First-principles data

InGaZnO4 in the amorphous state, O atom (bonded to 3 In and 1 Zn; 3.69 Å from the defect) at interstitial H (charge -1; as a hydroxyl; nearest metals Ga at 2.4 Å, Zn at 2.6 Å, In at 2.8 Å, Ga at 3.1 Å and Zn at 3.3 Å) by r²SCAN (remark: not checked against measurements; a learned potential made the glass; metals trap two of the electrons, and in HSE06 such forms are almost never as stable as charge +1; includes a lasting rearrangement of the glass; without the cell's charged background, about 0.2 eV higher per unit of positive charge; with the core hole its sign may differ) -> initial-state O 1s core-level binding energy shift relative to the O average in the defect-free film 0.39 eV, change in the atom's initial-state O 1s binding energy on introducing the defect -0.02 eV